First-principles data

Calculations on germanium at the coincidence-lattice interface of copper (111) with the nitrogen-terminated (0001) face of WC-type TaN (lowest-energy site, one solute atom per 0.66 nm², 4:3 surface unit cell match, twist angle 30°, TaN strain -0.6% and -0.6%) with r2SCAN (remark: an idealized interface, with no sites tried inside the TaN) yield a shortest Ge–N interatomic distance involving the solute of 1.87 Å, a shortest Ge–Cu interatomic distance involving the solute of 2.44 Å, a Bader partial charge of the Ge impurity atom of 0.45 e and a Ge solute Voronoi volume of 10.7 Å³.